- hydroxylated (-111) surface of monoclinic HfO2 with 2.3 terminal and 2.3 bridging OH groups per nm², Cl atom (bonded to P) of intact adsorbed PCl3, areal coverage of 0.76 per square nanometer: r²SCAN ΔSCF on r²SCAN+rVV10 geometries (remark: not checked against measurements; at best metastable, as a reacted form is lower) core-level Cl 2p3/2 binding-energy shift (relative to Cl bonded to P in gaseous PCl3) -1.14 eV, initial-state part of the Cl 2p3/2 shift (relative to Cl bonded to P in gaseous PCl3) 0.10 eV, final-state (screening) part of the Cl 2p3/2 shift (relative to Cl bonded to P in gaseous PCl3) -1.24 eV